Simulation summary

compound & case & method & remark & E$_{opt}$(-3 → -4) above E$_{V}$ of 4H-SiC [eV] & Franck-Condon relaxation energy in charge state -4 after the vertical transition from -3 [eV] & E$_{opt}$(-4 → -3) above E$_{V}$ of 4H-SiC [eV] & Franck-Condon relaxation energy in charge state -3 after the vertical transition from -4 [eV] & ΔQ = (Σ m$_{i}$ ΔR_i²)^½ between charge states -3 and -4 [amu^½ Å] \\
\hline
Si vacancy (V_Si) near the SiO$_{2}$/4H-SiC(1$\bar{1}$00) interface & 4-fold C-coordinated site in 4H-SiC, 1.9 Å away from interface 1 & HSE06 & one site in one model; one charge is only metastable; this method missed its lab check & 4.11 & 0.45 & 3.24 & 0.42 & 0.9 \\